DFT results

HSE06-D3(BJ)//r2SCAN+rVV10 gives the reaction H2O → OH* + H* (dissociative adsorption) on bare siloxane-terminated α-quartz SiO2(0001) (calculated in a cell of 1.44 square nanometers) (remark: r2SCAN+rVV10 missed its lab check on barriers; may be largely strain; the products lie above the transition state; the saddle covers only part of the step) an activation barrier (from the adsorbed state) of 1.65 eV and a transition-state energy (relative to the separated reactants) of 1.47 eV.
ωB97M-V//r2SCAN+rVV10 predicts that the reaction Si-H* + Ru(EtCp)2 → Si-Ru(EtCp)* + EtCpH (Ru(EtCp)2 = bis(ethylcyclopentadienyl)ruthenium) at a full inhibitor layer of (dimethylamino)trimethylsilane (bound by SiMe3(NMe2) + H* → SiC3H9* + C2H7N; 3.4 per nm²) on OH/H-terminated Si(100)-(2×1) (one of each per dimer, all OH on the same side of the dimer row) (cell footprint 1.18 nm²) (remark: not checked against measurements; crowded by its periodic images; from a constrained structure, not a true saddle) has an activation barrier (from the adsorbed state) of 7.87 eV.